Computed values

LiMg3 (space group Fm-3m, #225) (ion: H, by: interstitial, directions: 3) was studied in a learned potential (on structures that it relaxed and DFT didn't), where its migration barrier for interstitial H in all three directions, by a learned potential equals 0.09 eV.